Calculated properties

Calculations on the etch step (*O)2SiF2 + ClF3(g) → (*O)SiF3 + *OClF2 (ClF3 breaking the Si-O back bond) on SiO2(0001) (α-quartz, 9.7 geminal SiOH/nm²) (1.44 nm² cell) with r2SCAN+rVV10 (remark: charges from the smooth valence density) yield a total Bader charge of the atoms that came from the gas (with the products adsorbed) of -0.65 e.
Calculations on a Zn atom (bonded to 5 O at 1.99 to 2.23 Å) in amorphous Ga-Zn-O with Ga:Zn = 1:5 (defect-free, quenched sample 6) with r2SCAN meta-GGA (remark: such values missed their lab check; a learned potential made the glass) yield a quadrupole coupling C_Q of ⁶⁷Zn of -11.5 MHz and a field-gradient asymmetry η of 0.72.